Computed values

| Compound | System | Theory | Remark | ΔGr (T = 25 °C, pi = 1 bar for every gas) [eV] | ΔGr (T = 400 °C, pi = 1 bar for every gas) [eV] | ΔGr (T = 900 °C, pi = 1 bar for every gas) [eV] |
|---|---|---|---|---|---|---|
| amorphous-phase La2Hf2O7 | reaction La-O + HF → La-F + H-O of one molecule with one La-O bond, single site chosen for a low-energy product: bond length 2.28 Å, La under attack bound to 7 O, departing O bound to 3 La with angles of 91° and 147° to that bond | r²SCAN+rVV10 | this method missed its lab check on reaction energies; a learned potential made the glass; other bonds change too; the search is unsure in glasses with a metal; the molecule falls apart with no barrier | -1.77 | -1.20 | -0.47 |